According to ωB97X-D3(BJ), the activated complex through which BBr(CH3)2 and Al(CH3)3 exchange ligands in the gas phase to form B(CH3)3 and Al(CH3)2Br (singlet reaction channel) has a breaking boron–bromine bond distance of 2.03 Å, a B-Br Mayer bond order (breaking bond) of 0.94, a breaking aluminum–carbon bond distance of 2.00 Å, an Al-C Mayer bond order (breaking bond) of 0.91, a length of the forming B–C bond of 2.52 Å and a Mayer bond order of the incipient B···C bond of 0.19.